Calculated properties

Compound & Case & Theory & Remark & Result \\
\hline
α-cristobalite SiO$_2$(101) with a single-silanol density of 4.9 nm⁻² & gain peak (mostly the O-H stretch of hydrogen-bonded OH bonded to Si; the higher in wavenumber of 2 such) in the infrared difference spectrum (after less before, reacting groups only, field normal to the surface, 20 cm-1 line width) of the step O-HfCl3* + glycol → O-HfCl2(OCH2CH2OH)* + HCl (earlier: HfCl4 binds at O-H and loses Cl as HCl), 1.6 nm² per periodic cell & r²SCAN+rVV10 & such values missed their lab check in r2SCAN+rVV10; the product may have lower forms & harmonic frequency ω 3658 cm⁻¹ \\
β-Si$_3$N$_4$(0001) with 6.0 NH$_2$/nm² and 6.0 NH/nm² & band of the bend of NH bonded to Hf and Si (one mode per cell) at the reacting site after the step N-Hf(NH2)(NEtMe)2* + NH3 → N-Hf(NH2)2(NEtMe)* + HNEtMe (earlier: Hf(NEtMe)4 binds at N-H and loses NEtMe as HNEtMe, then NH3 replaces the grafted group's NEtMe with NH2, releasing HNEtMe), 1.5 nm² per periodic cell & PBEsol & such values missed their lab check in r2SCAN+rVV10; the product may have lower forms & harmonic frequency ω 953 cm⁻¹ \\
($\bar{1}$11) facet of monoclinic HfO$_2$ hydroxylated to 2.3 terminal and 2.3 bridging OH sites per nm² & band of the Hf-O stretch of OH bonded to Hf (one mode per cell) at the reacting site before the step O-H* + SiCl4 → O-SiCl3* + HCl, 1.3 nm² per periodic cell & r²SCAN+rVV10 & such values missed their lab check in r2SCAN+rVV10; less sure, as it couples to atoms that were held & harmonic frequency ω 540 cm⁻¹ \\
bare Si(001) slab with the (2×1) reconstruction & band of the antisymmetric Si-Cl stretch of Cl bonded to Si (2 modes per cell) at the reacting site after the step SiHCl3(g) → SiCl3* + H* (at the two atoms of one dimer (bare Si and bare Ge)), 2.4 nm² per periodic cell & r²SCAN+rVV10 & the product may have lower forms & harmonic vibrational frequency (intensity-weighted average) 568 cm⁻¹; harmonic frequency ω of the deuterated analog (D for H) 568 cm⁻¹ \\